Q: What does r2SCAN+rVV10 give for the reaction N-H* + HfCp(NMe2)3 → N-Hf(C5H5)(NMe2)2* + HNMe2 (HfCp(NMe2)3 = (cyclopentadienyl)tris(dimethylamido)hafnium) on (0001)-oriented β-Si3N4 surface exposing 6.0 Si-H sites/nm² and 6.0 NH sites/nm² (A = 1.50 nm² per cell)?
A: The length of the new Hf-N bond in the product is 2.20 Å.

Q: What does r2SCAN+rVV10 give for the reaction Si(OH)(OtBu)3 → Si(OH)(OtBu)2* + OtBu* (Si(OH)(OtBu)3 = tris(tert-butoxy)(hydroxy)silane) at a full inhibitor layer of (dimethylamino)trimethylsilane (bound by SiMe3(NMe2) → SiC5H14N* + ½ H2; 2.0 per nm²), less one molecule per cell, on clean tungsten (110) surface (A = 1.48 nm² per cell) (remark: an unconfirmed saddle)?
A: The Bader charge of the reacting Si atom at the transition state is 2.07 e and the Bader charge of the reacting O atom at the transition state is -1.20 e.

Q: What does rev-vdW-DF2//r2SCAN+rVV10 give for the reaction Ru(dmbd)(CO)3 → RuC9H10O3* (in which its C bonds to the surface's O; Ru(dmbd)(CO)3 = tricarbonyl(2,3-dimethylbutadiene)ruthenium) on pristine amorphous HfO2 (A = 1.19 nm² per cell) (remark: r2SCAN+rVV10 missed its lab check on barriers; one patch of a glass that a learned potential made)?
A: The activation barrier (from the adsorbed state) is 0.57 eV and the transition-state energy (relative to the separated reactants) is -0.46 eV.

Task: estimate the transition-state theory on HSE06-D3(BJ)//r2SCAN+rVV10 result for the reaction Ru(acac)(CO)2* + H2 → RuH(CO)2* + Hacac on amorphous Al2O3 with 7.2 OH per nm², carrying the product of O-H* + Ru(acac)2(CO)2 → O-Ru(acac)(CO)2* + Hacac (2.22 nm² periodic slab, gas held at 10 Pa) (remark: not checked against measurements; one patch of a glass that a learned potential made; the slab has a lower form).
Answer: log10 of the net rate per site in s⁻¹, ignoring competing reactions (150 °C) -1.1, log10 of the net rate per site in s⁻¹, ignoring competing reactions (250 °C) -0.4, log10 of the net rate per site in s⁻¹, ignoring competing reactions (350 °C) 0.0 and log10 of the net rate per site in s⁻¹, ignoring competing reactions (450 °C) 0.4

Q: What does optB88-vdW//r2SCAN+rVV10 give for TiI4 adsorbed on a full inhibitor layer of aniline (bound by aniline → C6H6N* + ½ H2; 4.5 per nm²) on pristine (100) surface of TiN (A = 1.78 nm² per cell) (remark: not checked against measurements)?
A: The molecular adsorption energy (negative if bound) is -0.64 eV.

Q: What does transition-state theory on HSE06-D3(BJ)//r2SCAN+rVV10 give for the reaction O-H* + Ru(tmm)(CO)3 → O-Ru(CO)3(tmm·H)* (Ru(tmm)(CO)3 = tricarbonyl(trimethylenemethane)ruthenium) at a full inhibitor layer of butylphosphonic acid (bound by BuPO3H2 → PC4H10O3* + H*; 2.8 per nm²) on wz-CoO(0001) with 5.7 bridging OH nm⁻², as a model of the native oxide on cobalt (1.40 nm² periodic slab, gas held at 10 Pa) (remark: not checked against measurements; a higher saddle may lie on the way; a surface atom is drawn up, over an unknown barrier; an unconfirmed saddle; other bonds change too; the true top may be higher; with estimated vibrations)?
A: The Arrhenius activation energy of the reaction from the adsorbed state (250 °C) is 1.10 eV, the log10 of the rate constant of the reaction from the adsorbed state in s⁻¹ (250 °C) is 2.3 and the log10 of the forward rate per site in s⁻¹, ignoring the reverse reaction (250 °C) is -6.2.

Q: What does r2SCAN+rVV10 give for the reaction [C2H3O2]* + HfCp(OMe)3 → OMe* + [C2H3O2]Hf(C5H5)(OMe)2* (HfCp(OMe)3 = (cyclopentadienyl)trimethoxohafnium) at a full inhibitor layer of acetic acid (bound by AcOH → C2H3O2* + ½ H2; 6.7 per nm²) on clean copper (111) surface (A = 1.48 nm² per cell) (remark: not checked against measurements; a product has no bond to the surface, and might desorb; a surface atom is drawn up, over an unknown barrier)?
A: The reaction energy (from the separated reactants to the adsorbed products) is 1.55 eV.

Q: What does HSE06-D3(BJ)//r2SCAN+rVV10 give for the reaction [C2H5O]* + MoCl5 → Cl* + [C2H5O]MoCl4 at a full inhibitor layer of ethanol (bound by EtOH + OH* → C2H5O* + H2O; 3.4 per nm²) on a-WO3 surface (4.1 OH nm⁻²) representing the native oxide of tungsten (A = 1.46 nm² per cell) (remark: not checked against measurements; one patch of a glass that a learned potential made)?
A: The reaction energy (from the separated reactants to the separated products) is 0.23 eV.

Task: estimate the optB88-vdW//r2SCAN+rVV10 result for the reaction Hf(NMe2)4 → Hf(NMe2)3* + NMe2* (Hf(NMe2)4 = tetrakis(dimethylamido)hafnium) at a full inhibitor layer of (dimethylamino)trimethylsilane (bound by SiMe3(NMe2) → SiC5H14N* + ½ H2; 2.2 per nm²) on clean ruthenium (10-10) surface (A = 0.92 nm² per cell) (remark: not checked against measurements; an unconfirmed saddle; crowded by its periodic images; its electronic state is in doubt; r2SCAN+rVV10's magnetism here may be an artefact; the inhibitors move aside, over an unknown barrier).
Answer: activation barrier (from the adsorbed state) 2.43 eV

Q: What does transition-state theory on rev-vdW-DF2//r2SCAN+rVV10 give for triisobutylaluminium adsorbed on a full inhibitor layer of (dimethylamino)trimethylsilane (bound by SiMe3(NMe2) + H* → SiC3H9* + C2H7N; 2.8 per nm²) on amorphous SiO2 with 4.1 OH per 100 Å² of surface (A = 1.45 nm² per cell) (remark: not checked against measurements; one patch of a glass that a learned potential made; the slab has a lower form; with estimated vibrations)?
A: The log10 of the rate constant of molecular desorption in s⁻¹ (150 °C) is 12.9.

Q: What does transition-state theory on optB88-vdW//r2SCAN+rVV10 give for the reaction MoH2(C5H5)* + H2 → MoH3* + CpH on hydroxylated monoclinic ZrO2(-111), with 4.5 bridging OH per nm², carrying the product of O-H* + MoCp2H2 → O-MoH2(C5H5)* + CpH (1.33 nm² periodic slab, gas held at 10 Pa) (remark: not checked against measurements)?
A: The Arrhenius activation energy of desorption of the gaseous product (250 °C) is 1.39 eV and the log10 of the rate constant of desorption of the gaseous product in s⁻¹ (250 °C) is 4.7.

Q: What does transition-state theory on rev-vdW-DF2//r2SCAN+rVV10 give for the reaction C3H9OSi* + H2 → C3H10OSi + H* at a full inhibitor layer of (dimethylamino)trimethylsilane (bound by SiMe3(NMe2) + H* → SiC3H9* + C2H7N; 2.5 per nm²) on disordered RuO2 layer on Ru(0001), with 3.8 OH per nm² (a model of ruthenium's native oxide) (1.57 nm² cell, gas at 10 Pa) (remark: r2SCAN+rVV10 missed its lab check on layers' densities and losses; an unconfirmed saddle; its electronic state is in doubt; one patch of a glass that a learned potential made; the saddle covers only part of the step; the top comes before the co-reactant splits; with estimated vibrations)?
A: The log10 of the reverse rate constant in s⁻¹ (250 °C) is 5.4 and the log10 of the reaction probability per collision (250 °C) is -5.3.